{"compound": "sodium beryllium phosphide NaBeP", "space_group": "P4/nmm, no. 129", "method": "r2SCAN", "average electronic part of the relative permittivity": 6.659, "direction-averaged n(0)": 2.580}
{"compound": "CsK2TeH", "space_group": "P4/mmm", "method": "PBEsol", "average electronic part of the relative permittivity": 4.159, "direction-averaged n(0)": 2.039, "signed birefringence (n_ε − n_ω)": 0.001}
{"compound": "Li2NaAuO", "space_group": "P4/mmm", "method": "PBEsol", "remark": "doubtful", "average electronic part of the relative permittivity": 8.038, "direction-averaged n(0)": 2.835}
{"compound": "Zn4CdS3Te2", "space_group": "P1, no. 1", "method": "r2SCAN", "average electronic part of the relative permittivity": 6.553, "direction-averaged n(0)": 2.560}
{"compound": "wolframite-type ScTaO4", "system": "-1% strain applied along the [010] axis", "method": "AK13", "average electronic part of the relative permittivity": 4.641, "direction-averaged n(0)": 2.154}
{"compound": "BaSrHfPtO6", "space_group": "Cm, no. 8", "method": "r2SCAN+D3(BJ)-ATM", "average electronic part of the relative permittivity": 5.219, "direction-averaged n(0)": 2.284}
{"compound": "cesium rubidium potassium iodide CsRb2KI4", "space_group": "Cmmm, no. 65", "method": "r2SCAN+D4", "average electronic part of the relative permittivity": 2.692, "direction-averaged n(0)": 1.641}
{"compound": "K2RhO2F", "space_group": "P-3m1", "method": "LDA", "average electronic part of the relative permittivity": 5.193, "direction-averaged n(0)": 2.279, "signed birefringence (n_ε − n_ω)": -0.753}
{"compound": "Cs2CaICl3", "space_group": "Immm, no. 71", "method": "LDA", "average electronic part of the relative permittivity": 2.716, "direction-averaged n(0)": 1.648}
{"compound": "barium calcium tin fluoride BaCaSnF8", "space_group": "Cm, no. 8", "method": "r2SCAN", "average electronic part of the relative permittivity": 2.163, "direction-averaged n(0)": 1.471}
{"compound": "Sc4Se3STe2", "space_group": "C2, no. 5", "system": "biaxial ε_∥ = -1%, (010) plane", "method": "PBEsol", "remark": "doubtful", "average electronic part of the relative permittivity": 12.30, "direction-averaged n(0)": 3.508}
{"compound": "Sr2La2Ag2Se5S", "space_group": "C2/m", "method": "PBEsol", "remark": "doubtful", "average electronic part of the relative permittivity": 7.904, "direction-averaged n(0)": 2.811}